DFT results

| Formula | System | Functional | Remark | Energy change on dissociation at 0 K [eV] |
|---|---|---|---|---|
| the gas-phase dissociation C5F12⁻ (much stretched) → CF3CF2CFCF2CF3 + F⁻ | parent molecule: perfluoropentane | ωB97M-V//ωB97X-D3(BJ) | not checked against measurements | 1.66 |
| gas-phase dissociation HfH(NMe2)2⁺ → Hf(NMe2)2⁺ + H | - | ωB97M-V//ωB97X-D3(BJ) | not checked against measurements | 3.10 |
| the gas-phase dissociation FNO2⁻ (much stretched) → FNO⁻ (much stretched) + O | - | ωB97M-V//ωB97X-D3(BJ) | not checked against measurements | 3.41 |
| gas-phase dissociation AuMe(C2H4)⁺ → AuMe + C2H4⁺ | - | ωB97M-V//ωB97X-D3(BJ) | not checked against measurements | 2.99 |
| gas-phase dissociation Zr(CH2tBu)Cl3⁻ → ZrCl3 + CH2tBu⁻ | - | ωB97M-V//ωB97X-D3(BJ) | not checked against measurements | 4.08 |
| gas-phase dissociation ReO3Me⁻ → ReO3 + CH3⁻ | - | ωB97M-V//ωB97X-D3(BJ) | not checked against measurements | 4.86 |
| gas-phase dissociation EtCpH⁺ → C7H9⁺ (SMILES C[CH]C1=CC=CC1) + H | parent molecule: 1-ethylcyclopentadiene | ωB97M-V//ωB97X-D3(BJ) | not checked against measurements | 2.09 |
| gas-phase dissociation Ti(SiMe3)Cl3⁻ → Ti(SiMe3)Cl2 + Cl⁻ | - | ωB97M-V//ωB97X-D3(BJ) | not checked against measurements | 3.21 |